ZnSnO3 (space group C2/m); rigid-ion Morse (force field); bulk modulus 143 GPa
CuPt-ordered Ga0.5Al0.5As; DFT-PBE; bulk modulus 64 GPa
ordered Hf0.5Zr0.5O2 (space group Cmmm); r2SCAN+D3(BJ)-ATM; bulk modulus 223 GPa
bcc Fe; AM05; bulk modulus 205 GPa; vs experimental value: bulk modulus = 170 GPa (α)